First-principles data

Crystal  Case  Theory  Remark  Result
cyclo[CH(SiCl)CHCHCHCH] adsorbed on Si-terminated HfSi(210) (axes b < c < a)  -  rev-vdW-DF2  -  nearest-neighbour Cl_ads–Hf_surf distance 2.60 Å; shortest adsorbate-surface Si-Si bond length 2.35 Å; nearest-neighbour Si_ads–Hf_surf distance 2.59 Å; nearest-neighbour C_ads–Hf_surf distance 2.79 Å; Cl–Si bond distance in the adsorbate 2.38 Å; Si–C bond distance in the adsorbate 1.97 Å
MoO2Cl2 adsorbed on a bare amorphous HfO2 slab  associative (non-dissociative) adsorption at 0.84 nm⁻²  r2SCAN+rVV10  one small patch, and a learned potential made the glass  shortest interfacial Cl-Hf bond, adsorbate Cl to substrate Hf 2.61 Å; shortest interfacial O-Hf bond, adsorbate O to substrate Hf 2.09 Å; shortest interfacial Mo-O bond, adsorbate Mo to substrate O 1.87 Å; largest Δd(Mo-Cl) on adsorption 0.348 Å; largest Δd(Mo-O) on adsorption 0.113 Å